Computed values

[RPBE] Ni-decorated Σ5 (210)[001] symmetric tilt grain boundary in bcc Mo, solute coverage of 1.13 nm⁻² (remark: the same calculation in r2SCAN missed its lab check): segregation energy at the most stable site, relative to the most stable site in bulk Mo (negative = bound) = -1.37 eV